## Mg4 O12 Ti3 Zr1 (space group No. 2)
r2SCAN results
remark: doubtful
electron effective mass: 1.04 m₀

## Cs2 Ge2 Se4 Sr1 (space group No. 12)
PBEsol+D3(BJ) results
electron effective mass: 0.30 m₀

## Al1 La1 O6 W1 (space group No. 149)
r2SCAN results
electron effective mass: 1.27 m₀

## K1 Rb1 S3 Sn2 (space group No. 166)
TASK results
electron effective mass: 0.31 m₀

## Ir1 P1 Te1 (space group No. 14)
N12-SX results
remark: doubtful
electron effective mass: 0.46 m₀

## I6 In1 Lu1 (space group No. 5)
rev-vdW-DF2 results
electron effective mass: 1.16 m₀

## Cd4 S1 Se2 Te1 (space group No. 38)
TASK results
electron effective mass: 0.17 m₀

## KPbF2Br (space group Cmcm)
HSE06 results
electron effective mass: 0.92 m₀

## Br2 O4 Sn3 Te1 (space group No. 38)
r2SCAN results
electron effective mass: 0.33 m₀

## Mo1 S1 Se3 W1 (space group No. 6), nanosheet, 2 layers thick
r2SCAN+D3(BJ) results
electron effective mass: 0.45 m₀

## Cu2CdSiTe4 (space group Pmn21)
r2SCAN results
electron effective mass: 0.11 m₀

## BiSO (space group I4/mmm)
r2SCAN+D3(BJ)-ATM results
electron effective mass: 0.35 m₀

## RbAgS3 (space group C2/c)
LDA results
electron effective mass: 0.54 m₀

## Bi1 Sb1 Se1 Te2 (space group No. 166), nanosheet, 1-layer-thick film
HSE06+D3(BJ) results
electron effective mass: 0.11 m₀

## Cd1 Cl2 F2 Rb2 (space group No. 139)
LDA results
electron effective mass: 0.46 m₀

## Ca1 Mg1 P1 Sb1 Sr1 (space group No. 36)
r2SCAN results
electron effective mass: 0.34 m₀

## Pb1 S1 Sn1 Te1 (space group No. 11)
PBEsol results
remark: doubtful
electron effective mass: 0.16 m₀

## Te2 W1 (space group No. 187)
TASK results
electron effective mass: 0.43 m₀

## Ag2TeS3 (space group Cc)
PBEsol results
remark: doubtful
electron effective mass: 0.39 m₀

## Y2ScN3 (space group Immm)
HISS results
remark: doubtful
electron effective mass: 0.27 m₀

## Be3 S2 Se1 (space group No. 12)
rev-vdW-DF2 results
remark: doubtful
electron effective mass: 0.53 m₀

## Ge6TeSe5 (space group Cm)
PBEsol results
remark: doubtful: the gap is so narrow that the bands may be inverted
electron effective mass: 0.13 m₀

## Ag4 S1 Se3 Te4 Y4 (space group No. 6)
PBEsol results
remark: doubtful
electron effective mass: 0.63 m₀

## Bi2Sb2S3Te3 (space group Pm), sheet, 2 layers
HSE06+D3(BJ) results
electron effective mass: 0.14 m₀